Calculated properties

Crystal & Symmetry & Functional & K_0 [GPa] & lab value \\
\hline
BaRuAs & P4/nmm & HSE & 34 & - \\
RuCu8 & I4/mmm & GGA-PBEsol & 182 & - \\
LaSc2Cu & P4mm & SevenNet-l3i5 (machine-learned potential) & 46 & - \\
ZrPdAgSn & F-43m & HSE & 133 & - \\
Ta4InGeN2 & P-6m2 & PET-OMat-S (machine-learned potential) & 159 & - \\
Al3PAs2 & Cmc21 & GGA-PBEsol & 77 & - \\
CdNbPt2 & P4/mmm & PET-OMAD-S (machine-learned potential) & 164 & - \\
gallium phosphide & P4_2/mnm & r²SCAN & 82 & GaP (cubic, F-43m): bulk modulus = 89 GPa \\
Ta3Ni & Pm-3n & HISS & 224 & - \\
Sn4AsI5 & C2/m & PET-OMat-S (machine-learned potential) & 12 & - \\
In3AlN2SbP & Cm & r²SCAN & 83 & - \\
Na2Li2ZrO4 & C2/m & MACE-MPA-0 (machine-learned potential) & 61 & - \\
HfZrWC2 & R3m & SevenNet-0 (machine-learned potential) & 239 & - \\
HfTi4MoN6 & P4/mmm & GGA-PBEsol & 298 & - \\
Sc2SrSnO6 & R3 & GGA-PBEsol & 148 & - \\
FeGa2 & Pmmm & PET-OMat-S (machine-learned potential) & 113 & - \\
Ni5ZnSe & P4/mmm & SevenNet-l3i5 (machine-learned potential) & 144 & - \\
BaCuP & P-6m2 & LDA & 72 & - \\
Y2Pt2In & Immm & PET-OMat-S (machine-learned potential) & 102 & - \\
RbKLiRhH6 & P3m1 & PET-OMAD-S (machine-learned potential) & 17 & - \\
Ga4SiO4 & I-4 & GGA-PBEsol & 80 & - \\
LiGaS2 & I-42d & PET-OMat-S+D3(BJ) (machine-learned potential) & 49 & - \\
Ag2ZnGa2 & P-3m1 & HSE & 67 & - \\
YScIrZn & F-43m & MACE-MPA-0 (machine-learned potential) & 99 & - \\
Rb2InBiBrCl5 & P1 & GGA-PBEsol & 16 & - \\
Sn3HgSeTe3 & Amm2 & GGA-PBEsol & 32 & - \\
YRuIn5 & P4/mmm & GGA-PBEsol & 82 & - \\
Nb2TaMo & Pmmm & r²SCAN & 204 & - \\
K3LaTb2S6 & C2/m & MACE-MPA-0 (machine-learned potential) & 38 & - \\
LuScO2 & R-3m & r²SCAN & 131 & - \\
BaLaScHfO6 & R3 & GGA-PBEsol & 125 & - \\
CaZrTi2O7 & C2 & GGA-PBEsol & 122 & - \\